DFT results

LDA gives La2Se (Cmc21) a calculated band gap of 0.00 eV.

r²SCAN gives La₂Ag₂Al (Immm, no. 71) (lattice fixed to that of Ca₂Ag₂Al) a D(E) averaged from about 0.2 eV below to about 0.2 eV above EF of 0.919 states/eV per atom.